Within HSE06 on r²SCAN geometries, a knocked-on boron atom in boron nitride (BN) [F-43m, No. 216] (bonded to 4 N, 184-atom cell at 0 K, kicked along [0.27 -0.77 1], 48° from pointing at a bonded neighbour, on a line that passes 0.6 Å from the B atom 2.5 Å ahead, one trajectory after a recoil of 117 eV) (remark: not checked against measurements) is found to have an energy stored in the relaxed damage of 15.84 eV. Within RPBE on rescaled rev-vdW-DF2 geometries, outward hopping of B atoms at the NiSi(010) surface with Ni/Si termination (axes b < a < c, 1.7 B atoms/nm², from its most stable site up to 2.15 Å deep to that on the surface) (remark: not checked against measurements; a host atom moved far off its site; metastable, as a structure with a displaced host atom lies over 1 eV lower) is found to have an overall barrier (without zero-point energy) of 0.43 eV. the reaction SiCH3* + H* → CH4* + Si* on Si-terminated HfSi(210) (axes b < c < a) was studied in rev-vdW-DF2 (remark: a lower path, on which other bonds change too, may exist), where its C-Si distance in the transition state (breaking bond) equals 2.16 Å, its C-H distance in the transition state (forming bond) equals 1.50 Å, its magnitude of the transition state's imaginary frequency (rigid slab) equals 1167 cm-1, its net Bader charge on the adsorbate in the transition state equals -0.40 e and its zero-point correction to the forward barrier equals -0.05 eV. Within r2SCAN meta-GGA, Na on Cd's site at the Cd core of the Frank partial of interstitial type in cadmium telluride (CdTe) [F-43m, No. 216] (Burgers vector 1/3⟨111⟩, line along ⟨110⟩, fault plane (111), lowest core structure found, one defect per 18.5 Å of line) is found to have a distance from Na to its nearest atom (in the bulk, charge -1) of 2.95 Å and a Löwdin charge of Na (in the bulk, charge -1) of 0.60 e. Li on Al's site in OsAl [Pm-3m] was studied in r2SCAN meta-GGA (remark: not checked against measurements), where its solution energy (against bulk Li and bulk Al) equals 2.45 eV. Within PBEsol on r²SCAN geometries, an Al atom dissolved interstitially in amorphous GeS2 (charge 0, mean over cells) (remark: not checked against measurements; a learned potential made the glass; charge or spin leaves the guest in some cells; the guest binds to a flaw of the glass in some cells; a lower path may be missing) is found to have a barrier to migrate 10 Å from its lowest site of 2.67 eV. An ordered monolayer of the aminosilane C6H17NSi (O-H* + R-SiMe2(NMe2) → O-SiMe2R* + HNMe2, R = ethyl) on 4H-SiC(0001), with one OH on each top Si atom (2.04 molecules per nm², 1 per cell) was studied in optB88-vdW on rev-vdW-DF2 geometries (remark: not checked against measurements; on the hexagonally stacked one of this polytype's two terraces), where its reaction energy per molecule (from the uncoated surface and the gas, negative if favourable) equals -0.67 eV. Within DFT (PBEsol), a Zn interstitial in rhombohedral lanthanum aluminate [R-3c, No. 167] (in the lowest form on its migration path) (remark: rough, as the host's stress is far from linear; not checked against measurements) is found to have a lowest principal value of the elastic dipole (positive if it expands the crystal) (charge +2, Fermi level at the valence band top) of 14.2 eV, a middle principal value of the elastic dipole (positive if it expands the crystal) (charge +2, Fermi level at the valence band top) of 18.2 eV and a highest principal value of the elastic dipole (positive if it expands the crystal) (charge +2, Fermi level at the valence band top) of 33.3 eV. Within PBE0-D3(BJ)/SMD//B3LYP-D4, the aqueous oxidation of the Si-Si bond of SiH(OH)2-SiH3 (a cluster model of silicon) by H2O2 with F⁻ (3 further explicit waters, etchant at 1 mol/L, its parts already together, multistep oxidation) (remark: this method missed its lab check) is found to have a Gibbs energy of the reactant complex relative to the separated reactants (25 °C) of -4.9 kJ/mol, a Gibbs energy of the first transition state relative to the separated reactants (Si-O forms and H transfer, 25 °C) of 53.9 kJ/mol, a Gibbs energy of the intermediate relative to the separated reactants (adduct, 25 °C) of 49.2 kJ/mol, a Gibbs energy of the second transition state relative to the separated reactants (Si-O forms, Si-Si breaks, O-O breaks and 2 H transfers, 25 °C) of 49.3 kJ/mol and a Gibbs energy of the product complex relative to the separated reactants (25 °C) of -522.8 kJ/mol. A N substitutional on O complexed with the O vacancy in monoclinic gallium oxide (on the O site with 4 Ga neighbours at a mean 2.01 Å and the O site with 3 Ga neighbours at a mean 1.87 Å, net spin 1 μB at charge +2 and 0 μB at charge +1, in a metastable form at charge +1) was studied in HISS (remark: such barriers missed their lab check, and real ones can be far lower), where its classical capture barrier from the configuration-coordinate curves (electron capture at charge +2) equals 0.30 eV and its Marcus capture barrier (electron capture at charge +2) equals 0.30 eV. Within r²SCAN on r²SCAN+rVV10 geometries, a free-standing (101) film of 6 cation layers cut from tetragonal (P42/nmc) HfO2 (indexed on a 3.6 × 3.6 × 5.2 Å cell, with 2 H2O taken up on each face, doped with 1 La for Hf and 1 interstitial H per 45 Å² cell, dopants in the second cation layer at the face with the lower vacuum level before doping) (remark: the same calculation in r2SCAN+rVV10 missed its lab check; the doped film is only metastable) is found to have a segregation energy from the film's middle (negative if favorable) of -0.303 eV per La. Within CCSD(T)//ωB97X-D3(BJ), the gas-phase ion-pair formation e⁻ + SiEt3Cl → SiEt3⁺ + Cl⁻ + e⁻ (remark: not checked against measurements) is found to have a thermochemical threshold energy at 0 K of 7.59 eV. Within r²SCAN on HSE06 geometries, Ga on Al's site next to interstitial H in θ-Al2O3 [C2/m] (charge 0, spin 1/2, on the Al site with 4 O at a mean 1.77 Å, about C1 symmetry, nucleus: O with 1 Ga at 1.83 Å and 2 Al at 1.83 to 1.86 Å, 2.24 Å from the atom with the most spin) (remark: this charge is never the stable one) is found to have a quadrupole coupling eQVzz/h of ¹⁷O of 3.65 MHz and a net spin on the atom (in its Voronoi cell) of 0.051 electrons. A Zn atom (bonded to 4 O; 3.41 Å from the defect) at interstitial H (charge +1; as a hydroxyl; nearest metals Ga at 2.5 Å, Ga at 2.5 Å, Ga at 3.3 Å, Zn at 3.4 Å and Ga at 3.5 Å) in amorphous In-Ga-Zn-O (In:Ga:Zn = 1:3:2) was studied in HSE06 on r²SCAN geometries (remark: such values missed their lab check; a learned potential made the glass), where its quadrupole coupling C_Q of ⁶⁷Zn equals 25.6 MHz. Within harmonic transition-state theory on r²SCAN+rVV10//rev-vdW-DF2, the reaction SiCl* → Cl* + Si* on Ni-terminated δ-Ni2Si(100) (axes b < a < c) precovered with 3.8 SiCl per nm² (1.05 nm² cell) (remark: the same calculation in rev-vdW-DF2 missed its lab check on clean surfaces' barriers) is found to have a log10 of the forward rate constant in s⁻¹ (200 °C) of 4.5, a log10 of the forward rate constant in s⁻¹ (300 °C) of 5.9, a log10 of the forward rate constant in s⁻¹ (400 °C) of 6.9 and a log10 of the backward rate constant in s⁻¹ (300 °C, per site at unit coverages) of 8.0. Within HSE06 hybrid DFT, interstitial hydrogen close to the interface of o-Hf0.5Zr0.5O2(100) with amorphous Al2O3 (6.4 Å into the orthorhombic Hf0.5Zr0.5O2 from interface 1, bonded to 1 O at charge +1, bonded to 1 Hf + 2 Zr at charge -1) (remark: one site in one model; a metastable level; the H stays a proton, with its electrons on the stack's own atoms; this method missed its lab check; includes rebonding) is found to have a vertical level above valence band of orthorhombic Hf0.5Zr0.5O2 (charge 0 to -1) of 5.67 eV, a relaxation energy after the vertical transition (charge 0 to -1) of 3.05 eV, a vertical level above valence band of orthorhombic Hf0.5Zr0.5O2 (charge -1 to 0) of 0.56 eV, a relaxation energy after the vertical transition (charge -1 to 0) of 2.06 eV and a mass-weighted displacement ΔQ between the charge states (0/-1) of 4.9 amu^½ Å.